DFT results

With vdW-DF2, we obtain for the neutral hydrogen interstitial (H(i)) in monoclinic Rb3KZn2Ge2 (Pm, No. 6) (32-atom host supercell, chemical potentials taken from the elemental phases) (remark: doubtful: it includes the strain energy of another functional's geometry) a formation energy E_f of 0.38 eV.
Calculations on the (1 0 0) orthorhombic CaHOF surface (Pmn21, No. 31) (8.8 Å thin film) with LDA (remark: doubtful: it includes the strain energy of another functional's geometry) yield a surface energy of 1.02 J/m2.
Calculations on Ag2TeI6 (P-31m) with rVV10 yield a calculated band gap of 0.74 eV.
Calculations on cobalt incorporated on the copper sublattice (Co(Cu)) in rhombohedral Y4RuCu2Zn (R-3m, No. 166) (1 out of 8) with r²SCAN yield a lattice parameter along the a axis of 4.903 angstrom, a c of 23.96 angstrom, an average bond length at the dopant site (14 nearest neighbors) of 3.174 angstrom and a lattice volume change on a per-atom basis of -0.654 %.
With MACE-MPA-0 (machine-learned potential), we obtain for a neutral vacant arsenic site (Vac(As)) in monoclinic AlB3P3As (Pm, No. 6) (32-atom host supercell, chemical potentials taken from the elemental phases) a formation energy E_f of 1.50 eV.
With r²SCAN, we obtain for monoclinic Lu2Ge2O7 (C2/m, No. 12) a m_e* of 0.41 m_0.
Calculations on monoclinic V2Cu3Au (Pm, No. 6) with PET-OMat-S (machine-learned potential) yield a bulk modulus B_0 of 147 GPa.
With r²SCAN, we obtain for hafnium incorporated on the lanthanum sublattice (Hf(La)) in rhombohedral Rb3LaCl6 (R-3, No. 148) (1 out of 4) a lattice parameter along the a axis of 8.201 angstrom, a c of 18.98 angstrom, an average bond length at the dopant site (6 nearest neighbors) of 2.545 angstrom and a lattice volume change on a per-atom basis of -3.601 %.